[HISS] vacancy on the C site near the SiO2-on-4H-SiC(11-20) interface, 0.8 Å into the 4H-SiC from interface 2, at a site bonded to 1 O + 3 Si (remark: one site in one model; shallow levels aren't counted; the defect moves or rebonds away from this site; includes a wider rearrangement of the stack): stable charge with the Fermi level at the CBM of 4H-SiC = 0.00 e